At the r²SCAN level, Sc2Ti3Ni4CuSn4Sb [Imm2] shows a net spin moment of 0.00 Bohr magnetons per atom.
At the r²SCAN level, Y2Sr2N3 [R-3m, No. 166] shows a net spin moment of 0.00 Bohr magnetons per atom.
At the r²SCAN level, SnP2O6 [R-3] shows a net spin moment of 0.00 Bohr magnetons per atom.
At the r²SCAN level, yttrium monoxide [P4/nmm, No. 129] shows a net spin moment of 0.00 Bohr magnetons per atom.
According to r2SCAN+rVV10, Mn6Al5Si6 [I4mm] has a net spin moment of 0.06 Bohr magnetons per atom.
According to r2SCANh, bismuth(III) oxide [Pbcn, No. 60] has a net spin moment of 0.00 Bohr magnetons per atom.
At the r²SCAN level, GaTa3 [Pm-3n, No. 223] shows a net spin moment of 0.00 Bohr magnetons per atom.
At the r²SCAN level, AlMgLi2 [F-43m, No. 216] shows a net spin moment of 0.00 Bohr magnetons per atom.
At the r²SCAN level, L12 Fe3Pd [Pm-3m] shows a net spin moment of 2.31 Bohr magnetons per atom.
At the r²SCAN level, NbIr2B2 [C2/m] shows a net spin moment of 0.00 Bohr magnetons per atom.
According to r²SCAN, Al15Si4 [I-43d, No. 220] has a net spin moment of 0.00 Bohr magnetons per atom.
According to r²SCAN, cesium orthotitanate [P-1, No. 2] has a net spin moment of 0.00 Bohr magnetons per atom.
At the r²SCAN level, Al2Li3Ge3 [P63/mcm, No. 193] shows a net spin moment of 0.00 Bohr magnetons per atom.
According to r²SCAN, SiP4 [R-3m, No. 166] has a net spin moment of 0.00 Bohr magnetons per atom.
At the r²SCAN level, Ca6Mg2O [Fm-3m] shows a net spin moment of 0.00 Bohr magnetons per atom.
At the r2SCAN+U level, Cu2O3 [Fdd2] shows a net spin moment of 0.00 Bohr magnetons per atom.